DFT results

When decohesion at a (111) layer of manganese atoms substituting for cobalt in cobalt disilicide in Fm$\bar{3}$m, no. 225 (fluorite-type structure, 2.05 Mn per nm² or 1 per 4 primitive cells of the plane, neutral cell, cut between atomic planes 1.53 Å apart, with Si outermost on both sides) is calculated with r²SCAN+rVV10 on r²SCAN geometries (remark: not checked against measurements), the change in the rigid work of separation per Mn atom (from the pure crystal's) is -0.34 eV, the peak traction (in rigid separation, estimated at r2SCAN's peak opening) is 31.1 GPa and the relative change in the peak traction (from the pure crystal's, estimated at r2SCAN's peak opening) is -2.4 %. We ran RPBE on rescaled r²SCAN geometries on decohesion at a (0001) layer of manganese atoms substituting for ruthenium in ruthenium in P6$_{3}$/mmc, no. 194 (3.95 Mn per nm² or 1 per 4 primitive cells of the plane, neutral cell, cut between atomic planes 2.13 Å apart) (remark: not checked against measurements) and found that its change in the rigid work of separation per Mn atom (from the pure crystal's) is -0.34 eV, its peak traction (in rigid separation, estimated at r2SCAN's peak opening) is 33.0 GPa and its relative change in the peak traction (from the pure crystal's, estimated at r2SCAN's peak opening) is -5.4 %. We ran RPBE on rescaled r²SCAN geometries on decohesion at a (100) layer of manganese atoms substituting for copper in copper in Fm$\bar{3}$m, no. 225 (3.92 Mn per nm² or 1 per 4 primitive cells of the plane, neutral cell, cut between atomic planes 1.79 Å apart) (remark: not checked against measurements) and found that its change in the rigid work of separation per Mn atom (from the pure crystal's) is 0.14 eV, its peak traction (in rigid separation, estimated at r2SCAN's peak opening) is 18.3 GPa and its relative change in the peak traction (from the pure crystal's, estimated at r2SCAN's peak opening) is 0.5 %.